| crystal | case | method | remark | dissociation energy at 0 K [eV] |
|---|---|---|---|---|
| the gas-phase dissociation Sc(NH2)(OEt)2⁺ → Sc(OEt)2 + NH2⁺ | - | ωB97M-V//ωB97X-D3(BJ) | not checked against measurements | 7.15 |
| the gas-phase dissociation Ni(dmap)2⁺ → Ni(dmap) + dmap⁺ (rearranged) | dmap: 1-dimethylamino-2-propoxo | ωB97M-V//ωB97X-D3(BJ) | not checked against measurements | 2.40 |
| the gas-phase dissociation MoF5(hmds)⁺ → MoF5⁺ + hmds | hmds: bis(trimethylsilyl)amido | ωB97M-V//ωB97X-D3(BJ) | not checked against measurements; the ion is at best metastable | 3.13 |
| gas-phase dissociation SbH2(NHtBu)⁻ → SbH(NHtBu) + H⁻ | - | ωB97M-V//ωB97X-D3(BJ) | not checked against measurements; the ion is at best metastable | 1.57 |
| loss of Cl⁺ from gas-phase GaCl₂(NiPr₂)⁺ leaving neutral GaCl(NiPr₂) | - | ωB97M-V//ωB97X-D3(BJ) | not checked against measurements; the ion is at best metastable | 9.48 |
| gas-phase dissociation ZrCl3(hmds)⁺ → ZrCl2(hmds) + Cl⁺ | hmds: bis(trimethylsilyl)amido | ωB97M-V//ωB97X-D3(BJ) | not checked against measurements | 9.18 |
| gas-phase dissociation SnMe3(NiPr2)⁺ → SnMe2(NiPr2)⁺ + CH3 | - | ωB97M-V//ωB97X-D3(BJ) | not checked against measurements | 1.90 |
| the gas-phase dissociation VPhCl3⁺ → VPhCl2 + Cl⁺ | - | ωB97M-V//ωB97X-D3(BJ) | not checked against measurements | 7.64 |